First-principles data

| Compound | Symmetry | System | Functional | Remark | Heat of solution of the dopant [eV] | Heat of solution of the dopant at saturation [eV] | Change of volume by one atom of the dopant [Å³] | Binding energy of the dopant with a vacancy [eV] |
|---|---|---|---|---|---|---|---|---|
| Pt₁₅CuSi₈ | I4̄m2 | isolated Cu solute atom | DFT (r2SCAN) | with the Cu on Si | -0.08 | 0.08 | 0.2 | -0.28 |
| AuAl31 | Pm-3m | dilute Au solute | DFT (r2SCAN) | - | -0.47 | 0.98 | 0.5 | 0.20 |
| NaNb₁₅N₁₆ | Fmm2 | isolated Na solute atom | DFT (r2SCAN) | - | 0.33 | 0.67 | 0.1 | 0.20 |
| NiPt₁₅Si₈ | I4̄m2 | isolated Ni solute atom | DFT (r2SCAN) | - | -0.36 | 0.22 | -4.3 | -0.15 |